Calculated properties

Crystal & System & Theory & Remark & Initial-state chemical shift of the O 1s binding energy from its mean in the defect-free film [eV] & Initial-state oxygen 1s core-electron binding energy minus that of the same atom without the defect [eV] \\
\hline
amorphous InGaZnO4 of low density (5.53 g/cm³) & O atom (bonded to 3 In; 3.61 Å from the defect) at interstitial H (charge -1; as a hydroxyl; nearest metals Ga at 2.4 Å, In at 2.6 Å, In at 2.8 Å, Ga at 2.8 Å and In at 2.8 Å) & r²SCAN & not checked against measurements; a learned potential made the glass; the structure isn't a minimum in HSE06; metals trap two of the electrons, and in HSE06 such forms are almost never as stable as charge +1; includes a lasting rearrangement of the glass; without the cell's charged background, about 0.2 eV higher per unit of positive charge; with the core hole its sign may differ & -0.89 & -0.59 \\